1. 4H-SiC, $\mathrm{Sn_{C}}$, 4H, hexagonal carbon site, +1 charge state with 1 unpaired electron, defect density 1e20 cm⁻³, electron-phonon scattering neglected, isotropic average: HSE06 (partly with r²SCAN force constants) + T-matrix and Boltzmann transport (remark: the same calculation in r2SCAN missed its lab check on dopants that give free carriers; the defect's scattering is probably a little low; leaves out scattering by the defect's spin or reorientation; rough, as its electronic state depends on the k-points) κ$_{L}$ (300 K, defect IFC perturbation only) 171 W/m·K